{"compound": "MgPtSc", "space_group": "P21/m", "method": "DFT-PBEsol", "average volume per atom [Å³/atom]": 18.3}
{"compound": "Y4GaN5", "space_group": "Immm", "system": "on the lattice of Sc4GaN5", "method": "hybrid DFT (HSE06)", "calculated E_g^dir [eV]": 1.395}